Computed values

1. gas-phase reaction NH3 + SiH(NH2)3 → H2 + Si(NH2)4, second reactant: a molecular model of a hydride on nitride; surface modeled: silicon nitride: transition-state theory with Eckart tunneling on PBE0-D3(BJ)//ωB97X-D3(BJ) (remark: not checked against measurements) log10(k∞/cm³ molecule⁻¹ s⁻¹) at 100 °C -31.4, log10(k∞/cm³ molecule⁻¹ s⁻¹) at 200 °C -27.9, log10(k∞/cm³ molecule⁻¹ s⁻¹) at 300 °C -25.5, log10(k∞/cm³ molecule⁻¹ s⁻¹) at 400 °C -23.8
2. cubic Pt in Fm3̄m, F–vacancy complex, F next to 12 Pt, including the vacancy's formation, F taken from HF with release of H2: r2SCAN (remark: not checked against measurements; run without spin, though r2SCAN would give the crystal moments) solution energy without ZPE correction 3.09 eV, ZPE-corrected solution energy 3.00 eV
3. the gas-phase dissociation GaH3(PMe3)⁺ (in loosely held pieces) → GaH2(PMe3)⁺ + H: ωB97M-V//ωB97X-D3(BJ) (remark: not checked against measurements) reaction energy for dissociation at 0 K 1.12 eV
4. reaction Rh(acac)(CO)2* + H* → Rh(CO)2* + Hacac* on Rh(111) precovered with 10.2 H per nm², 1.57 nm² cell, Hacac: acetylacetone (enol), acac: acetylacetonate: rev-vdW-DF2 (remark: this method missed its lab check on clean surfaces' barriers; the barrier may be too low, as DFT didn't follow the whole path; DFT didn't follow the whole path) ΔE‡ from the separately adsorbed reactants 1.69 eV
5. reaction CH₃CF₃(g) + e⁻ → CF₃⁻(g) + CH₃⁺(g) + e⁻, parent molecule: 1,1,1-trifluoroethane: PBE0-D3(BJ)//ωB97X-D3(BJ) (remark: not checked against measurements) thermochemical threshold Eth(0 K) 12.71 eV
6. amorphous phase of In-Ga-Zn-O with 1:1:4 cation stoichiometry, In atom (bonded to 6 O at 2.11 to 2.42 Å), defect-free, quenched sample 1: LAK on r²SCAN geometries (remark: such values missed their lab check, which had only other elements; a learned potential made the glass; the sign means little, as η is near 1) indium-115 quadrupolar coupling C_Q -229 MHz
7. amorphous In-Ga-Zn oxide (In:Ga:Zn = 3:1:2), O atom (bonded to 2 In and 1 Ga; 3.44 Å from the defect) at an O vacancy (charge +2; the missing O was bonded to 1 In and 3 Zn; nearest metals Zn at 2.2 Å, In at 2.3 Å, Zn at 2.5 Å, Zn at 2.5 Å and Zn at 3.4 Å): r2SCAN (remark: such values missed their lab check; a learned potential made the glass) ¹⁷O QCC (C_Q) 5.84 MHz, quadrupole asymmetry parameter η 0.37
8. orthorhombic NiLuC₂ in Amm2: LAK (remark: not checked against measurements; the lattice has imaginary phonons at 295 K in one or more functionals) areal ballistic conductance for transport normal to the (111) plane 0.431 ×10¹⁵ S/m², direction-averaged specific Sharvin conductance 0.353 ×10¹⁵ S/m²
9. ZrO₂, tetragonal, S.G. P42/nmc, 12.5% of cation sites occupied by Ce, clamped to the polar phase's (111) plane at +2% biaxial strain, in its own lowest orientation, one quasi-random Zr28Ce4O64 cell: r²SCAN+rVV10 (remark: this method missed its lab check; the tetragonal cell is distorted, and is tetragonal only on average) tr(ε^S)/3 (static, relative) 65.3, static permittivity normal to the film at fixed strain, with its fourfold axis at about 55° to the film's normal 32.2, lowest eigenvalue of the clamped static dielectric tensor 20.6, median principal value of the static relative permittivity tensor, constant strain 40.3, greatest principal value of the static relative permittivity tensor at zero strain change 135.0
10. monoclinic HfO₂, S-on-O substitution, threefold O site, neutral, S relaxed off the site, 1e20 defects/cm³, axes a < b < c: r²SCAN + T-matrix and Boltzmann transport (remark: this method missed its lab check; the host's anharmonic force constants fit less well than usual) lattice thermal conductivity along the a axis at 300 K 11.2 W/mK, κL along b at 300 K 12.4 W/mK, lattice contribution to the thermal conductivity normal to both the a and b axes at 300 K 9.53 W/mK
11. rutile GeO₂, vacant Ge lattice site, charge -4, no free-carrier scattering, averaged over directions: HSE06 (partly with r²SCAN force constants) + T-matrix and Boltzmann transport (remark: the same calculation in r2SCAN missed its lab check on dopants that give free carriers; the defect's scattering is probably a little low; the change in the bonds probably reaches beyond the atoms calculated; a lower structure may have been missed; this charge state may not be the stable one) lattice thermal conductivity at 300 K for a defect concentration of 1 × 10¹⁷ cm⁻³ 52.4 W/mK, 300 K lattice thermal conductivity at a defect density of 1E18 cm-3 52.1 W/mK, lattice thermal conductivity (LTC) with 1 × 10^19 defects/cm^3 at T = 300 K 49.0 W/mK, lattice heat conductivity for 1 × 10²⁰ defects per cubic centimetre at 300 K 34.4 W/mK, lattice thermal conductivity at 300 K for a defect concentration of 1 × 10²¹ cm⁻³ 14.3 W/mK
12. bare Cu(111) surface, reaction Hf(OtBu)4 → Hf(OtBu)3* + OtBu* (Hf(OtBu)4 = tetrakis(tert-butoxo)hafnium) at a full inhibitor layer of acetylacetone (enol) (bound by Hacac → C5H7O2* + ½ H2; 2.7 per nm²), less one molecule per cell,, 1.48 nm² cell: r²SCAN+rVV10 (remark: not checked against measurements; a product has no bond to the surface, and might desorb; includes a rearrangement of the surface; the inhibitors move aside, over an unknown barrier) E(adsorbed products) − E(separated reactants) -1.86 eV
13. a parallel bilayer of PtS2 in AbC BcA stacking, sites lettered from the bottom, anions in capitals: HSE06 on r²SCAN+rVV10 geometries (remark: not checked against measurements) VBM energy at 0.27 of the way from Γ to K, with the vacuum level above the slab set to zero -6.586 eV, layer-resolved VBM weight (layer 1, numbered bottom to top) 50 %, layer-resolved VBM weight (layer 2, numbered bottom to top) 50 %, vacuum-aligned CBM (top-side vacuum, 0.50 of the way from Γ to M) -4.518 eV, proportion of the conduction-band-edge state localised in layer 1 from the bottom 50 %, proportion of the conduction-band-edge state localised in layer 2 from the bottom 50 %
14. amorphous In-Zn oxide (In:Zn = 1:3), O atom (bonded to 1 In and 4 Zn; 3.61 Å from the defect) at an O vacancy (charge 0; the missing O was bonded to 1 In and 3 Zn; nearest metals Zn at 1.8 Å, Zn at 1.8 Å, Zn at 1.8 Å, In at 2.2 Å and Zn at 3.1 Å): r2SCAN (remark: such values missed their lab check; a learned potential made the glass; includes a lasting rearrangement of the glass) ¹⁷O QCC (C_Q) 2.38 MHz, quadrupole asymmetry parameter η 0.56
15. a-GaZnO (Ga:Zn = 1:1), Zn atom (neighbours O at 1.99, 2.05, 2.06 and 2.21 Å; H at 1.72 Å; nearest metal Zn at 2.91 Å; 1.72 Å from the defect) at interstitial H (charge -1; as H on metal; nearest metals Zn at 1.7 Å, Zn at 1.8 Å, Ga at 2.5 Å, Zn at 3.1 Å and Ga at 3.3 Å): HSE06 ΔSCF on r²SCAN geometries (remark: not checked against measurements; a learned potential made the glass; usually not the lowest form at this charge; without the cell's charged background, about 0.2 eV higher per unit of positive charge) Zn 2p core-level binding energy shift relative to the Zn average in the defect-free film -0.58 eV
16. gas-phase dissociative electron attachment e⁻ + Hf(tBu)Cl3 → HfCl3⁻ + tBu: B2GP-PLYP-D3(BJ)//ωB97X-D3(BJ) (remark: not checked against measurements) thermochemical threshold Eth(0 K) 1.74 eV
17. methylated a-SiO₂ representing SiOCH, with surface densities of 2.8 nm⁻² for Si-CH₃ and 1.4 nm⁻² for OH, reaction O-H* + Ru(EtCp)(NC4H4) → O-Ru(EtCp)* + pyrrole (Ru(EtCp)(NC4H4) = (ethylcyclopentadienyl)(pyrrolyl)ruthenium) at a full inhibitor layer of (dimethylamino)trimethylsilane (bound by SiMe3(NMe2) + H* → SiC3H9* + C2H7N; 0.7 per nm²), 1.45 nm² cell: optB88-vdW//r²SCAN+rVV10 (remark: not checked against measurements; one patch of a glass that a learned potential made; the slab may have a lower form) E(adsorbed products) − E(separated reactants) 0.02 eV, ΔEr for non-interacting reactants going to non-interacting products 1.14 eV
18. PH2 adsorbed on Si-terminated hexagonal MoSi2(10-11): r²SCAN+rVV10//rev-vdW-DF2 (remark: the same calculation in rev-vdW-DF2 missed its lab check; the surface itself rearranges) formation energy with PH₃(g) and H₂(g) as reference states -1.64 eV
19. O interstitial defect near the interface between SiO₂ and the underlying Si₃N₄, 1.9 Å into the amorphous SiO2 from interface 1, bonded to 2 Si at charge +2, bonded to 2 Si at charge -2: TASK (remark: one site in one model; a metastable level in HSE06; includes a wider rearrangement of the stack; the same calculation in HSE06 missed its lab check) thermodynamic transition level ε(-1/-2) relative to the valence band maximum of amorphous Si₃N₄ 0.79 eV
20. heavily hydrogen-doped ZnO (P63mc, 2.78% of the oxygen replaced, 1.2×10²¹ dopant atoms/cm³), periodic array of neutral dopants, at the undoped r2SCAN lattice, site symmetry 3m, no spin-orbit coupling: HSE06 on r²SCAN geometries (remark: not checked against measurements; another form is close in energy, and other methods may prefer it) carrier group velocity at the Fermi surface divided by that of the pristine host band, corrected for the array's zone folding 0.88, spectral weight of the unfolded band at the Fermi surface 86 %, relative H weight in the band's Fermi-surface states 0.8 %, projected weight of the undoped band on the atom to be replaced, at the Fermi surface 1.5 %
21. monoclinic ZnGaInO₄ in P2/m, Hg-on-Ga substitution, Ga and Zn ordered in rows, charge 0, spin 1/2, about Cs symmetry, nucleus: O with 1 Ga at 1.93 Å, 2 Zn at 2.07 Å and 1 Hg at 2.18 Å, with the most spin: r²SCAN on HSE06 geometries (remark: in a test radical the isotropic part was over 25% off the all-electron value) isotropic hyperfine interaction with the oxygen-17 nucleus -46.9 MHz, ¹⁷O dipolar hyperfine coupling T (A∥ = a_iso + 2T) -36.5 MHz
22. the aqueous cleavage of the Si-O bond of Si(OCH3)2(CH2CH2CH3)-OCH3 by acid hydrolysis with H3O⁺, 3 further explicit waters, etchant at 1 mol/L, associative path: ωB97M-V/C-PCM//B3LYP-D4 (remark: this method missed its lab check; probably too high, as the hydronium must stay beside the bond) Gibbs free energy barrier at 25 °C (largest rise from the reactants or any preceding minimum) 82.7 kJ mol⁻¹, log10 of the Eyring rate constant per bond (s⁻¹) at 25 °C and 1 M etchant -1.7
23. 4H-SiC in P6₃mc, vanadium-on-Si substitution, on the quasi-cubic site of Si, net spin 0 μB at charge +1 and 1 μB at charge 0: HSE06 (remark: such values missed their lab check) FWHM at 0 K of the luminescence from electron capture by a centre of charge +1 0.43 eV, 0 K emission peak width (FWHM) for capture of a VBM hole by the 0 charge state 0.42 eV
24. a free-standing (111) film of 5 cation layers cut from monoclinic (P21/c) Hf0.5Zr0.5O2, Hf and Zr in alternate planes, bare: r²SCAN+rVV10 (remark: not checked against measurements) average bond length of 2-fold coordinated surface O 2.00 angstrom, average net atomic charge (Bader) of surface oxygen with 2 cation neighbors -1.26 e, average bond length of 3-fold coordinated surface O 2.15 angstrom, average net atomic charge (Bader) of surface oxygen with 3 cation neighbors -1.33 e, average bond length of 4-fold coordinated surface O 2.21 angstrom, average net atomic charge (Bader) of surface oxygen with 4 cation neighbors -1.35 e
25. amorphous phase of In-Ga-Zn-O with 2:2:1 cation stoichiometry, Ga atom (bonded to 4 O at 1.80 to 1.89 Å), defect-free, quenched sample 8: HSE06 on r²SCAN geometries (remark: such values missed their lab check; a learned potential made the glass) C_Q(⁷¹Ga) 20.9 MHz
26. rhombohedral YOF in R-3m, N on F's site: DD-RSH-CAM (remark: the carriers may be the host's own; a charge may not be stable; the host's gap may be too wide) ε(4+/3+) − Ev 2.37 eV, Ec − ε(4+/3+) 6.15 eV
27. amorphous In-Ga-Zn oxide (In:Ga:Zn = 3:2:1), In atom (bonded to 6 O at 2.08 to 2.42 Å), defect-free, quenched sample 1: LAK on r²SCAN geometries (remark: such values missed their lab check, which had only other elements; a learned potential made the glass) indium-115 quadrupolar coupling C_Q -165 MHz
28. clean Si(001)-2×1, band of the bend of SiH bonded to three Si (2 modes per cell) at the reacting site after the step SbH3(g) → SbH2* + H* (at the two atoms of one dimer (bare Si and bare Si)), 2.4 nm² cell: r²SCAN+rVV10 (remark: the product may have lower forms) harmonic frequency ω of the band's lowest-frequency mode 619 cm^-1, harmonic vibrational frequency of the band's highest mode 625 cm^-1
29. threefold-coordinated Ga atom with one dangling bond and three N neighbours, near the interface between Si₃N₄ and the polar faces of Al₀.₂₅Ga₀.₇₅N, 0.6 Å into the Al0.25Ga0.75N from interface 1, the metal face, (0001), of Al0.25Ga0.75N against Si3N4, total charge 0, reaction: Ga• + H2 → Ga-H + H: RPBE (remark: one path at one site in one model; the released atom ends up bonded, not free; an end point may not be fully relaxed; more than one step, with one saddle converged; the path dips below its start; not checked against measurements) energy barrier from the initial state to the transition state 0.34 eV
30. Ni3N in P6322: optB88-vdW//rev-vdW-DF2 (remark: not checked against measurements) ΔEf -0.01 eV atom⁻¹
31. the reaction SiH2F* → SiH2* + F* on Ru/Si-terminated CsCl-type RuSi(110): r²SCAN+rVV10//rev-vdW-DF2 (remark: the same calculation in rev-vdW-DF2 missed its lab check; the top lies below the separated reactants or products) activation energy from the adsorbed reactant 0.97 eV
32. one H atom captured in an O vacancy in a-InGaZnO_x (In:Ga:Zn = 4:2:3), charge +1, with H bonded to Zn at 1.70 Å, Zn at 1.71 Å, and 2.77 Å from the nearest O: r2SCAN (remark: a learned potential made the glass; this method's wavenumbers just missed their lab check) highest harmonic vibrational frequency of H 1276 cm^-1, net Bader charge of H -0.44 e